DFT (LDA) gives neutral V_O (6-fold site) in rhombohedral Al2YLaO6 [R32] (supercell size: 40 atoms) a theoretical widest gap near the Fermi level of 2.394 eV and a theoretical gap between filled and empty levels of 1.583 eV.

SevenNet-0 (machine-learned potential) gives the (0001) surface of hcp Cd [P63/mmc] (13.2 Å film) a surface energy of 0.30 J/m². In experiments on Cd (phase not stated), the mean surface energy is 0.675 J/m² (563 to 573 K).

DFT-PBE predicts that a Ti2CSn MAX phase(11-20) slab (film 6.3 angstroms in thickness) has a surface energy of 2.02 J/m².

DFT-PBE gives a rhombohedral ordered InP0.5Sb0.5(11-20) slab [R3m] (film 8.8 angstroms in thickness) (remark: doubtful: it includes the strain energy of another functional's geometry) a surface energy of 0.34 J/m².